Simulation summary

DFT-r2SCAN run on orthorhombic Gd-Ni-Hg compound Gd3Ni2Hg2 (Cmmm) finished: principal component of the electric field gradient at the nickel site = 4.27 ×10²¹ V/m², EFG asymmetry parameter η at the Ni site = 0.44, modulus of the nickel nuclear quadrupole coupling e²Qq/h = 16.7 MHz, highest zero-field quadrupole resonance frequency of the Ni nuclei = 8.63 MHz
r2SCAN+U run on Zn2Fe(PO4)2·4H2O (P21/c) finished: electron effective mass at 11° from the c axis = 0.47 m₀, electron effective mass along the b axis = 0.48 m₀, m_e* at 11° from the (100) plane normal = 0.52 m₀
r2SCAN+rVV10 run on monoclinic C14H9CuNO5 (P2_1) finished: C46 = 5.2 GPa
DFT-r2SCAN run on SrY2F8 (C2) finished: non-SOC r2SCAN band gap = 7.48 eV
DFT-r2SCAN run on orthorhombic V-Cr-Fe compound V6CrFe (Cmmm) finished: intraband plasma frequency = 4.68 eV, square root of the mean-square Fermi velocity = 3.75 ×10⁵ m/s, figure of merit ρ_0λ = 9.21 ×10⁻¹⁶ Ω m², smallest principal plasma frequency = 3.86 eV, plasma frequency along the direction where it is highest = 5.33 eV, resistivity–mean free path product along the best axis = 7.27 ×10⁻¹⁶ Ω m²
DFT-r2SCAN run on orthorhombic Pt-Ag compound Pt3Ag (Cmmm) finished: intraband plasma frequency = 7.09 eV, square root of the mean-square Fermi velocity = 6.10 ×10⁵ m/s, figure of merit ρ_0λ = 6.45 ×10⁻¹⁶ Ω m², smallest principal plasma frequency = 6.51 eV, plasma frequency along the direction where it is highest = 7.86 eV, resistivity–mean free path product along the best axis = 5.45 ×10⁻¹⁶ Ω m²
DFT-HSE06 run on tetragonal Br4 Cs2 I2 Ta1 (I4/mmm) finished: maximum magnitude of the atomic-sphere moment μ(Ta) = 0.61 Bohr magnetons
DFT-r2SCAN run on tetragonal Sc-Ru-Au compound Sc2RuAu (P4/mmm) finished: Fermi-level DOS projected onto Sc 3d orbitals (per eV per Sc atom) = 0.43, Fermi-level DOS projected onto Ru 4d orbitals (per eV per Ru atom) = 0.33, Fermi-level DOS projected onto Au 5d orbitals (per eV per Au atom) = 0.090
DFT-r2SCAN run on orthorhombic Ni-Cu-Al compound NiCu2Al3 (Cmmm) finished: modulus of the copper nuclear quadrupole coupling e²Qq/h = 7.50 MHz, highest zero-field quadrupole resonance frequency of the Cu nuclei = 4.03 MHz
DFT-r2SCAN run on BaPd2Ga2 (C2/c) finished: rigidity modulus = 18.2 GPa, E = 50.2 GPa, Poisson's ratio (μ) = 0.38, density = 7.29 g/cc, inverse volume compressibility = 66.3 GPa, universal anisotropy index A^U = 0.39
r2SCAN+rVV10 run on triclinic bismuth mercury fluoride Bi2HgF12 (P-1) finished: electron effective mass m* along a direction tilted 17° from the reciprocal axis b* = 0.65 m₀, m_e* at 11° from a = 0.70 m₀, electron effective mass along a direction 5° from the reciprocal axis c* = 0.71 m₀
DFT-r2SCAN run on monoclinic yttrium silver tin sulfide Y2Ag3SnS6 (C2/m) finished: Fermi-level DOS projected onto Ag 4d orbitals (per eV per Ag atom) = 0.054, Fermi-level DOS projected onto Y 4d orbitals (per eV per Y atom) = 0.098, Fermi-level DOS projected onto Sn 5s orbitals (per eV per Sn atom) = 0.53, Fermi-level DOS projected onto Sn 5p orbitals (per eV per Sn atom) = 0.031, Fermi-level DOS projected onto S 3p orbitals (per eV per S atom) = 0.16
r2SCAN+rVV10 run on triclinic C16H24CoN6O12 (P-1) finished: magnetic moment = 0.1 μB per atom
DFT-r2SCAN run on cubic Mg-Pt-Al compound Mg3Pt2Al (Fd-3m) finished: D(E_F) = 0.37 per eV per atom
r2SCAN with spin–orbit coupling run on tetragonal cesium potassium mercury oxide CsKHgO2 (I4mm) finished: valence-band spin-splitting energy = 0.00 meV, conduction-electron spin splitting = 39 meV
DFT-r2SCAN run on tetragonal scandium cobalt iridium silicide ScCoIrSi2 (I-4m2) finished: E_f = -0.9 eV/atom